Simulation summary

Compound, Space group, System, Method, Remark, Result
ZnInGaO4, #160, "Fe replacing Zn, ordered structure, charge state +1, 5 unpaired electrons", HSE06, its small supercell probably lowers the symmetry, on-site force constant of Fe (softest direction) 16.9 eV/Å²; on-site force constant of Fe (intermediate direction) 20.3 eV/Å²; on-site force constant of Fe (stiffest direction) 20.3 eV/Å²
cubic diamond (C), -, "interstitial Fe atom, q = -1, spin S = 1/2", r2SCAN, "rough, as its spin state depends on the k-points", on-site force constant of Fe (softest direction) 37.2 eV/Å²; on-site force constant of Fe (intermediate direction) 55.2 eV/Å²; on-site force constant of Fe (stiffest direction) 78.0 eV/Å²
corundum-type Ga2O3, -, "interstitial Fe atom, charge state +2, 4 unpaired electrons", r2SCAN, -, on-site force constant of Fe (softest direction) 16.1 eV/Å²; on-site force constant of Fe (intermediate direction) 16.1 eV/Å²; on-site force constant of Fe (stiffest direction) 18.3 eV/Å²
diamond cubic Si, Fd-3m, "Fe on Si's site, charge -1, 1 unpaired electron", PBEsol, "rough, as its electronic state depends on the k-points", on-site force constant of Fe (softest direction) 14.2 eV/Å²; on-site force constant of Fe (intermediate direction) 14.2 eV/Å²; on-site force constant of Fe (stiffest direction) 17.6 eV/Å²
BN, #216, "Fe replacing B, q = +1", r2SCAN, -, on-site force constant of Fe (in any direction) 41.5 eV/Å²
zinc-blende InP, F-43m, "Fe on In's site, neutral, 5 unpaired electrons", PBEsol, -, on-site force constant of Fe (in any direction) 8.9 eV/Å²
rutile SnO2, -, "Fe replacing Sn, charge state +1, 3 unpaired electrons", HSE06, -, on-site force constant of Fe (softest direction) 17.9 eV/Å²; on-site force constant of Fe (intermediate direction) 19.9 eV/Å²; on-site force constant of Fe (stiffest direction) 27.3 eV/Å²
3C-SiC, #216, "Fe replacing Si, q = +1, spin S = 1/2", r2SCAN, -, on-site force constant of Fe (softest direction) 19.4 eV/Å²; on-site force constant of Fe (intermediate direction) 19.4 eV/Å²; on-site force constant of Fe (stiffest direction) 24.4 eV/Å²
zinc-blende GaAs, #216, "interstitial Fe atom, charge state +1, 3 unpaired electrons", r2SCAN, -, on-site force constant of Fe (softest direction) 2.6 eV/Å²; on-site force constant of Fe (intermediate direction) 2.6 eV/Å²; on-site force constant of Fe (stiffest direction) 4.6 eV/Å²
zinc-blende AlAs, -, "interstitial Fe atom, neutral defect with 2 unpaired electrons", PBEsol, -, on-site force constant of Fe (in any direction) 3.7 eV/Å²
wurtzite GaN, P63mc, "Fe on Ga's site, neutral, 5 unpaired electrons", r2SCAN, -, on-site force constant of Fe (softest direction) 17.2 eV/Å²; on-site force constant of Fe (intermediate direction) 17.8 eV/Å²; on-site force constant of Fe (stiffest direction) 17.8 eV/Å²
B1 MgO, -, "interstitial Fe atom, charge state +2, 4 unpaired electrons", HSE06, -, on-site force constant of Fe (softest direction) 12.5 eV/Å²; on-site force constant of Fe (intermediate direction) 24.0 eV/Å²; on-site force constant of Fe (stiffest direction) 41.2 eV/Å²